We ran r2SCAN+rVV10 on the (201) olivine Mg2GeO4 surface and found that its surface energy per unit area is 1.61 J m⁻².
We ran HSE06 with spin-orbit coupling where it matters, averaged at 300 K, over all directions on Al3PSe3 [Pmm2, orthorhombic] and found that its HSE06 mean hole effective mass mh* is 0.85 m_e.
We ran r2SCAN on PtCu [Fd-3m, cubic] and found that its E_f is -0.17 eV atom⁻¹.
When BC35N2 [Cm, monoclinic] is calculated with r2SCAN+rVV10, the volume is 8.9 Å^3/atom.
We ran r2SCAN+U on the (011) surface of Ge2MoO6 [P21/c] and found that its ionisation energy is 6.08 eV.
We ran r2SCAN+rVV10 on Cs4HfSeS3 [P-43n, cubic] and found that its EST (hole) is 0.35 eV and its separation between the STH level and the top of the valence band is 0.97 eV.
When K2Mo3S4 [R-3, rhombohedral] is calculated with r2SCAN, the volume is 22.8 Å^3/atom.
We ran r2SCAN on Sc2Hf2C3N [R-3m, rhombohedral] and found that its volume is 12.3 Å^3/atom.